DFT results

- CdSnSb2 in I-42d, (101) surface, ending in Cd over Sb and Sn: r²SCAN+rVV10 electron work function 4.8 eV
- YZnSn$_{2}$ (001) surface in P4/nmm, top layer Y, then Sn: r2SCAN meta-GGA electron work function 3.0 eV
- NpP (111) surface in Fm$\bar{3}$m, top layer half a layer of P, then Np: r2SCAN meta-GGA electron work function 4.7 eV
- Mo$_{3}$S$_{3}$I (01$\bar{1}$2) surface in R$\bar{3}$, top layer I (out of MoI), then S, Mo (out of MoI) and Mo: r2SCAN meta-GGA electron work function 4.8 eV
- Ti$_{4}$SnS$_{8}$ (10$\bar{1}$1) surface in R$\bar{3}$m, top layer 2 S, then 2 Ti: r2SCAN meta-GGA electron work function 5.7 eV
- Ti$_{4}$Al$_{2}$CN (10$\bar{1}$0) surface in P$\bar{3}$m1, top layer Al (out of Ti$_{2}$Al), then 2 Ti (out of Ti$_{2}$Al) and CN: r2SCAN meta-GGA electron work function 4.0 eV
- HoZn$_{3}$ (101) surface in Pnma, top layer HoZn, then Zn: r2SCAN meta-GGA electron work function 3.6 eV
- MnCoB$_{3}$ (010) surface in Cmcm, top layer Co, then B: r2SCAN meta-GGA electron work function 5.0 eV
- La$_{4}$IrPtAu$_{2}$ (10$\bar{1}$) surface in P2/m, top layer La, then PtAu: r2SCAN meta-GGA electron work function 3.1 eV
- Zr$_{2}$Fe$_{3}$Ge (10$\bar{1}$2) surface in P6$_{3}$/mmc, top layer Zr, then 2 Fe, Zr and Fe: r2SCAN meta-GGA electron work function 3.4 eV
- ordered BeSn$_{0.5}$Ge$_{0.5}$P$_{2}$ (101) surface in I$\bar{4}$, top layer Be, then P: r2SCAN meta-GGA electron work function 5.2 eV
- NdMnB4 in Pbam, (100) surface, ending in B (out of NdMnB) over B, NdMn (out of NdMnB) and B: r2SCAN meta-GGA electron work function 4.0 eV